DFT results

r2SCAN gives YSc₂AlN₄ (P2/m) a bulk modulus B0 of 201 GPa.